DFT results

With r²SCAN+rVV10, we obtain for rhombohedral Bi<sub>2</sub>Se<sub>3</sub>(0001)/rhombohedral KNdTe<sub>2</sub>(0001) a work per unit area to separate the interface into two free surfaces of 0.240 J/m², a shortest film–substrate distance of 3.14 Å and an interface dipole Δ of 1.95 eV.
Calculations on bcc Nb(110)/β-TeO<sub>3</sub>(11-20) with r²SCAN+rVV10 (remark: this method failed a lab check: work of separation) yield a work per unit area to separate the interface into two free surfaces of 6.52 J/m².
Calculations on monoclinic Al<sub>2</sub>O<sub>3</sub>(100)/tetragonal BaWO<sub>4</sub>(001) with r²SCAN+rVV10 yield a work per unit area to separate the interface into two free surfaces of 0.839 J/m², a shortest film–substrate distance of 2.01 Å and an interface dipole Δ of 0.746 eV.
With r²SCAN+rVV10, we obtain for hexagonal C(0001)/tetragonal KrF<sub>2</sub>(112) (remark: this method failed a lab check: work of separation) a work per unit area to separate the interface into two free surfaces of 0.202 J/m².